According to GGA-PBEsol, the (110) surface of Cu (space group Fm-3m) (3.8 Å film) has an avg. NN distance r$_{NN}$ of 2.431 Å, a film thickness t from the outermost nuclear positions of 2.398 Å and a minimum interatomic distance of 2.398 Å. At the LDA level, a neutral Se vacancy in Se (space group P3121) (27-atom cell) shows a mean outward relaxation of the nearest neighbours around the defect of -0.107 Å and a largest displacement magnitude among host-lattice atoms of 0.201 Å.